{"compound": "LaZn2Sn2", "space_group": "I4/mmm", "method": "r2SCAN", "intraband plasma frequency [eV]": 4.99, "vF,rms [×10⁵ m/s]": 7.34, "electrical resistivity times electron MFP [×10⁻¹⁶ Ω m²]": 15.3, "lowest Drude plasma frequency [eV]": 4.21, "ωp,max [eV]": 6.27, "product of resistivity and electron mean free path along the most favourable axis [×10⁻¹⁶ Ω m²]": 10.0}